Calculated properties

## HfSeTe (space group P2/m), +2.4% uniaxial strain along [100], other dimensions held
PBE+D3(BJ) results
remark: without LO-TO splitting
highest-frequency Γ mode without LO–TO splitting: 204 1/cm

## In$_2$CdPdLi$_4$ (space group #160)
PET-OMAD-S (machine-learned potential) results
remark: without LO-TO splitting
highest-frequency Γ mode without LO–TO splitting: 354 1/cm

## GaAl2P3 (space group Imm2)
GGA-PBEsol results
remark: without LO-TO splitting
highest-frequency Γ mode without LO–TO splitting: 440 1/cm

## PdFeB (space group #8)
MACE-MPA-0 (machine-learned potential) results
remark: without LO-TO splitting
highest-frequency Γ mode without LO–TO splitting: 496 1/cm

## Cd$_2$SeTe (space group #160), ε$_{biax}$ = -3% in the (0001) plane
vdW-DF2 results
remark: without LO-TO splitting
highest-frequency Γ mode without LO–TO splitting: 162 1/cm

## AgCuBrI (space group #160)
MACE-MPA-0 (machine-learned potential) results
remark: without LO-TO splitting
highest-frequency Γ mode without LO–TO splitting: 145 1/cm

## LiAu (space group #194)
GGA-PBE results
remark: without LO-TO splitting
highest-frequency Γ mode without LO–TO splitting: 333 1/cm

## TaK$_2$F$_4$Cl$_2$ (space group #123)
MACE-MPA-0 (machine-learned potential) results
remark: without LO-TO splitting
highest-frequency Γ mode without LO–TO splitting: 476 1/cm